Computed values

According to r²SCAN molecular dynamics, the recoil ejection of HfF from the surface of fluorinated monoclinic HfO2(-111), with 18.3 F per nm², then modified (O replaced by 2 F: 2.3 per nm²) (single trajectory, 11.92 eV kick to the whole HfF group along the outward normal (4 Hf-F and 1 Hf-O surface bonds, Hf 2.01 Å below the topmost atom), 1.31 nm² cell at 0 K, fragment taken as the kicked atoms with the ligands they carried, less any lost on the way) has a magnetic moment within the departing fragment's atomic spheres at 15.87 fs of 0.00 μ_B, a magnetic moment within the departing fragment's atomic spheres at 35.54 fs of 0.00 μ_B, a magnetic moment within the departing fragment's atomic spheres at 59.54 fs of 0.00 μ_B, a magnetic moment within the departing fragment's atomic spheres at 92.54 fs of 0.00 μ_B, a magnetic moment within the departing fragment's atomic spheres at 131.54 fs of 0.00 μ_B and a magnetic moment within the departing fragment's atomic spheres at 170.54 fs of 0.00 μ_B.
At the r²SCAN molecular dynamics level, the recoil ejection of Cu from the surface of clean Cu(110) surface after addition of 8.4 Cl/nm² (kick along the outward normal to the Cu atom, which has 7 Cu-Cu and 2 Cu-Cl bonds to the surface and lies 1.82 Å below the highest atom, 0.72 nm² cell at 0 K, one trajectory after a recoil of 6.24 eV, the departing fragment being the kicked atoms with any ligands that hung on them, less any that have broken away) shows a magnetic moment within the departing fragment's atomic spheres at 13.57 fs of 0.00 μ_B, a magnetic moment within the departing fragment's atomic spheres at 24.92 fs of 0.00 μ_B, a magnetic moment within the departing fragment's atomic spheres at 39.51 fs of 0.00 μ_B, a magnetic moment within the departing fragment's atomic spheres at 52.2 fs of 0.00 μ_B, a magnetic moment within the departing fragment's atomic spheres at 68.5 fs of 0.00 μ_B and a magnetic moment within the departing fragment's atomic spheres at 86.95 fs of 0.00 μ_B.